According to DFT-PBEsol, hexagonal GaN (layered, sheets fixed flat) with an average Sc cation-site occupancy of 50% and the dopants limited to every second layer perpendicular to c (stress-free, Ga24Sc24N48 cell) (remark: not checked against measurements) has an energy above the wurtzite phase of 88.0 meV per formula unit.
At the scalar-relativistic r2SCAN level, the Mg–Xe pair (neutral atoms, isolated) (lowest electronic state found, spin-unrestricted) shows a Nα − Nβ at R = 1.2 Å of 0.00, a Nα − Nβ at R = 1.3 Å of 0.00, a Nα − Nβ at R = 1.4 Å of 0.00, a Nα − Nβ at R = 1.5 Å of 0.00, a Nα − Nβ at R = 1.6 Å of 0.00 and a Nα − Nβ at R = 1.8 Å of 0.00.
At the HISS level, silicon at the hafnium position in m-HfO2 (net spin 0 μB at charge 0 and 1 μB at charge -1, in a metastable form at charge 0) (remark: such values missed their lab check) shows a ΔE_rel at q = 0, initial geometry q = -1 of 2.26 eV.
At the DFT-r2SCAN level, an O atom (bonded to 3 Ga; 3.35 Å from the defect) at interstitial H (charge +1; as a hydroxyl; nearest metals Zn at 2.5 Å, In at 2.6 Å, Ga at 2.9 Å, Zn at 2.9 Å and Zn at 3.1 Å) in a-InGaZnO4 model prepared by cooling at 3 K/ps (remark: not checked against measurements; a learned potential made the glass; includes a lasting rearrangement of the glass; without the cell's charged background, about 0.2 eV higher per unit of positive charge; with the core hole its sign may differ) shows an initial-state O 1s binding energy relative to the average for oxygen in the defect-free film of 1.01 eV and an O 1s BE shift (initial state only, same atom, defective minus pristine) of 0.02 eV.